Computed values

* YAl4BN6 (P3m1): DFT-PBE (remark: doubtful) hole effective mass mh* harmonically averaged over directions 1.007 m_0
* ordered Ga0.25Al0.75N (P-4m2), -3.6% biaxial strain in the (110) plane: DFT (r2SCAN) (remark: doubtful) hole effective mass mh* harmonically averaged over directions 1.022 m_0
* yttria (P21/m), -0.75% biaxial strain in the (010) plane: DFT (r2SCAN) hole effective mass mh* harmonically averaged over directions 1.229 m_0, E_strained − E_unstrained 1.846 meV atom⁻¹, average in-plane normal stress (+ tensile, − compressive) -2.643 GPa
* HfZrSeS3O2, ultrathin sheet, +1% biaxial strain in its plane: GLLB-SC hole effective mass mh* harmonically averaged over directions 0.506 m_0
* BaSnO2 (Pma2): DFT (r2SCAN) hole effective mass mh* harmonically averaged over directions 0.612 m_0
* titanium orthosilicate (C2), +2% biaxial strain in the (001) plane, other dimensions held: MS2 (remark: doubtful) hole effective mass mh* harmonically averaged over directions 1.788 m_0
* K4InTaCl12 (R-3m), -1.5% biaxial strain in the (0001) plane: DFT-PBEsol (remark: doubtful) hole effective mass mh* harmonically averaged over directions 1.389 m_0
* Sc3InGa2N6 (Cm), +1.5% biaxial strain in the (001) plane: r²SCAN+rVV10 (remark: doubtful) hole effective mass mh* harmonically averaged over directions 1.045 m_0
* ordered Hf0.5Ti0.5S2 (Pc): SCAN hole effective mass mh* harmonically averaged over directions 0.452 m_0
* molybdenum dibromide dioxide (Cc), +4.5% shear strain between [001] and [010]: DFT (r2SCAN) hole effective mass mh* harmonically averaged over directions 1.420 m_0
* K2SbNbO6 (Pm), +3% shear strain between [100] and [010]: DFT (r2SCAN) (remark: doubtful) hole effective mass mh* harmonically averaged over directions 1.269 m_0
* CsPbSnI5 (Fmmm): DFT-PBE hole effective mass mh* harmonically averaged over directions 1.875 m_0
* InGa3Al2N6 (P3m1), +2% biaxial strain in the (11-20) plane: DFT-PBEsol hole effective mass mh* harmonically averaged over directions 0.624 m_0, E_strained − E_unstrained 10.32 meV atom⁻¹, average in-plane normal stress (+ tensile, − compressive) 7.106 GPa
* In2AlP2As (P3m1): DFT-PBE hole effective mass mh* harmonically averaged over directions 0.124 m_0, polycrystalline shear modulus in the Voigt-Reuss-Hill approximation 32.53 GPa, aggregate Young's modulus Y (VRH) 82.97 GPa, C11 110.4 GPa, C12 39.35 GPa
* CsAuSe (Cmcm): DFT (r2SCAN) hole effective mass mh* harmonically averaged over directions 0.848 m_0
* GaAl2N3 (C222), +3% biaxial strain in the (100) plane, other dimensions held: DFT (LDA) hole effective mass mh* harmonically averaged over directions 0.560 m_0
* spinel magnesium gallate (Fd-3m), -2% biaxial strain in the (001) plane: DFT-PBE (remark: doubtful) hole effective mass mh* harmonically averaged over directions 1.473 m_0
* ordered W0.25Mo0.75Te2 (Pmm2), -1.6% biaxial strain in the (010) plane: TASK hole effective mass mh* harmonically averaged over directions 0.674 m_0
* bismuth sodium titanate (P4mm), +1% biaxial strain in the (001) plane: PW91 (remark: doubtful) hole effective mass mh* harmonically averaged over directions 1.557 m_0
* MgHgZnTe3 (C2221): GLLB-SC hole effective mass mh* harmonically averaged over directions 0.389 m_0
* ScGaAlN3 (P3m1), +1.8% shear strain between [1-100] and [11-20]: GLLB-SC hole effective mass mh* harmonically averaged over directions 0.735 m_0
* SnAl2SiO6 (R3): vdW-DF-cx hole effective mass mh* harmonically averaged over directions 1.765 m_0
* K3SbO3 (I-43m): DFT-PBEsol (remark: doubtful) hole effective mass mh* harmonically averaged over directions 3.485 m_0
* niobium(V) oxychloride (P42/mnm): rSCAN (remark: doubtful) hole effective mass mh* harmonically averaged over directions 1.802 m_0
* NaAs (P212121), at 4 GPa: TPSS hole effective mass mh* harmonically averaged over directions 0.644 m_0
* SrCaZr2O6 (P4/mmm): DFT-PBE (remark: doubtful) hole effective mass mh* harmonically averaged over directions 1.285 m_0
* rhombohedral BTO, +1.6% biaxial strain in the (10-10) plane, other dimensions held: SCAN hole effective mass mh* harmonically averaged over directions 1.496 m_0
* ScYSi2O7 (C2), on the lattice of ScInSi2O7: DFT (r2SCAN) hole effective mass mh* harmonically averaged over directions 2.836 m_0
* ordered AlP0.5As0.5 (R3m): WC hole effective mass mh* harmonically averaged over directions 0.270 m_0, polycrystalline shear modulus in the Voigt-Reuss-Hill approximation 42.09 GPa, aggregate Young's modulus Y (VRH) 106.8 GPa, C11 141.5 GPa, C12 49.34 GPa
* Th2N2BrCl (P21/m), +3% biaxial strain in the (001) plane, other dimensions held: r²SCAN+rVV10 (remark: doubtful) hole effective mass mh* harmonically averaged over directions 1.137 m_0
* ordered KI0.5Br0.5 (P4/mmm): r²SCAN+D4 (remark: doubtful) hole effective mass mh* harmonically averaged over directions 0.871 m_0
* cesium strontium bromide (Pnma), -0.75% uniaxial strain along [010]: DFT-PBEsol (remark: doubtful) hole effective mass mh* harmonically averaged over directions 6.630 m_0